First-principles data

Crystal & Symmetry & Functional & Remark & Lead of parallel spins over the best other order [meV per magnetic atom] \\
\hline
CeAgSb2 & P4/nmm & r2SCAN & the magnetic order is undecided & -3 \\